Simulation summary

Au3Ti6N4 (P3m1) was studied in r2SCAN (remark: the magnetic order is undecided), where its maximum local magnetic moment equals 0.63 Bohr magnetons, its spontaneous magnetization equals 0.00 T, its abs(P(EF)) equals 0.00 % and its magnetic energy difference ΔE = E_other − EFM (lowest-energy other order) equals -1 meV per magnetic atom.
Within r2SCAN, V5Ni6Sn6 (Cm) is found to have a G-modulus of 57 GPa and an elastic modulus of 146 GPa.
Within r²SCAN+rVV10, a (120) slab of InGaAs2 (Pna2_1) is found to have an E_vac − E_VBM of 5.12 eV.
Within r2SCAN, a neutral N vacancy in NaScZr2N4 (R-3m) is found to have a total magnetic moment change ΔM upon vacancy formation of 0.00 Bohr magnetons.
SrTa2O4 (Pmmn) was studied in HSE06, where its computed Eg (direct) equals 2.16 eV and its computed Eg^SOC equals 1.78 eV.
BiSnNb2S4 (P2_1/c) was studied in r²SCAN+rVV10 (remark: the magnetic order is undecided), where its magnetic moment equals 0.04 μ_B/atom.
Within r²SCAN+rVV10, RaNbO3 (P63/mmc) is found to have a cell volume per atom of 14.5 Å³ per atom.
BeGaB3O7 (C222_1) was studied in HSE06, where its computed Eg (direct) equals 6.53 eV, its computed Eg^SOC equals 6.43 eV, its ρ_calc equals 4.08 g/cm³ and its decomposition energy ΔEd (compound minus competing phases) equals 21 meV/atom.